DFT results

## added Zr atom in a-Ru80P20, atom relaxed after insertion at the largest voids, unweighted mean over sites
PBEsol on r²SCAN geometries results
remark: the same calculation in r2SCAN missed its lab check; a learned potential made the glass; other atoms move most in some hops; single hops understate the barrier to diffusion
single-hop diffusion barrier, easiest hop: 2.24 eV

## an extra Pt atom in amorphous Ni50Ta50, relaxed from the largest voids, mean over sites
PBEsol on r²SCAN geometries results
remark: the same calculation in r2SCAN missed its lab check; a learned potential made the glass; single hops understate the barrier to diffusion
single-hop diffusion barrier, easiest hop: 1.76 eV